First-principles data

According to LAK on r2SCAN geometries, an O atom (bonded to 2 In and 2 Zn; to 2 In and 1 Zn without the defect; 2.73 Å from the defect) at an O vacancy with one H 3.0 Å away (charge -1; as H on metal; the missing O was bonded to 1 In, 1 Ga and 1 Zn; the metals nearest to the vacant site are Zn at 1.6 Å, In at 2.0 Å, Ga at 2.5 Å, Zn at 3.1 Å and Zn at 3.5 Å) in a-InGaZnO4 (cooling rate 270 K/ps) (remark: such values missed their lab check; a learned potential made the glass; it may ionize in a larger cell; metals trap two of the electrons, and in HSE06 such forms are almost never as stable as charge +1; includes a lasting rearrangement of the glass) has a ¹⁷O QCC (C_Q) of 1.09 MHz.
At the DD-PBE0 on HSE06 geometries level, Hf-site Sc in ferroelectric orthorhombic HfO2 (charge 0, spin 1/2, about C1 symmetry, nucleus: Sc with 7 O at 2.11 to 2.31 Å, part of the defect, 2.16 Å from the atom with the most spin) (remark: transition-metal guests' couplings missed their lab check; a lower, rearranged state exists; the electron may be partly the host's own) shows a ⁴⁵Sc isotropic hfc constant of -13.9 MHz and an axial ⁴⁵Sc HFC parameter b (A∥ = A_iso + 2b) of -0.32 MHz.
According to detailed balance with unit sticking on optB88-vdW//rev-vdW-DF2, cyclo[CH2CH2CH2CHCH] adsorbed on Mo/N-terminated β-Mo2N(001) (remark: the same calculation in rev-vdW-DF2 missed its lab check on binding energies) has a log₁₀ of the desorption rate coefficient in s⁻¹ at 200 °C of 0.7, a log₁₀ of the desorption rate coefficient in s⁻¹ at 300 °C of 3.8 and a log₁₀ of the desorption rate coefficient in s⁻¹ at 400 °C of 5.9.
At the LAK on r2SCAN geometries level, an In atom (bonded to 6 O; 3.43 Å from the defect) at interstitial H (charge -1; as H on metal; nearest metals Zn at 1.7 Å, Zn at 1.7 Å, Zn at 2.1 Å, In at 3.4 Å and Zn at 3.5 Å) in amorphous In-Zn oxide (In:Zn = 1:1) (remark: such values missed their lab check, which had only other elements; a learned potential made the glass; usually not the lowest form at this charge; includes a lasting rearrangement of the glass) shows a nuclear quadrupole interaction constant C_Q(¹¹⁵In) of 230 MHz.